Computed values

Mg5 Ti3 (Pmmm) was studied in DFT-HSE06 (remark: doubtful: it relaxed to a cell whose proportions differ from the given one's by over 8%), where its formation energy equals 0.13 eV/atom. Within MACE-MPA-0+D3(BJ) (machine-learned potential), As1 In1 S3 (Cmc2<sub>1</sub>) is found to have a volume of 21.6 Å³/atom. Within PBEsol+D3(BJ), H5 Ir1 Sr2 (I4mm) is found to have a lowest optical phonon at the zone centre (negative if imaginary) of 121.2 cm⁻¹. As measured, ZrSe2 (P-3m1) has a density of 5.48 g/cm³ (hexagonal) and a = 3.771, c = 6.148 Å (CdI2 type). Within r2SCAN+D3(BJ), 1T-ZrSe<sub>2</sub> (P-3m1) is found to have a density of 5.404 g/cm³, a mean distance to the nearest neighbour of 2.689 Å, a lattice constant a of 3.786 Å, a lattice constant c of 6.168 Å and a shortest distance from Zr to another atom of 2.689 Å. Within DFT-HSE06, Cu2 Ge1 La2 Zn1 (P-6m2) is found to have a density of states within about 0.2 eV of the Fermi level of 0.719 states/eV per atom. Br1 Cl3 Cs1 O1 V1 (P1) was studied in DFT-PBEsol, where its volume equals 28.1 Å³/atom. Within DFT-HSE06, S1 Sc4 Te5 (P-1) is found to have a calculated band gap of 0.45 eV. Within DFT-PBEsol, Na3As-type Na<sub>3</sub>Sb is found to have an elastic constant C33 of 49.93 GPa, an elastic constant C44 of 8.74 GPa, a Poisson's ratio (Hill average) of 0.243, a longitudinal speed of sound in a polycrystal of 3.734 km/s, a transverse speed of sound in a polycrystal of 2.177 km/s and an elastic Debye temperature of 234.7 K. Al2 Au1 Ba1 Zn1 (I4mm) was studied in r2SCAN+rVV10, where its density of states within about 0.2 eV of the Fermi level equals 0.480 states/eV per atom. Within MACE-MPA-0 (machine-learned potential), Co4 Hf1 Nb1 Si4 (Cmmm) (under uniaxial strain of +0.8% in the [100] direction) (remark: without LO-TO splitting) is found to have a highest zone-center phonon of 492 cm-1. Within AM05, infinite-layer SrCuO<sub>2</sub> (P4/mmm) is found to have a density of states within about 0.2 eV of the Fermi level of 0.183 states/eV per atom, a mean Fermi velocity of 6.600 10⁵ m/s, a Drude plasma energy (mean over directions) of 4.059 eV, a Drude plasma energy (in the basal plane) of 4.964 eV, a resistivity times mean free path, ρλ (mean over directions) of 20.43 10⁻¹⁶ Ω m² and a resistivity times mean free path, ρλ (in the basal plane) of 13.66 10⁻¹⁶ Ω m². Within PET-MAD-S 1.6 (machine-learned potential), VAgGa (P4/nmm) is found to have a lowest optical phonon at the zone centre (negative if imaginary) of 80.17 cm⁻¹.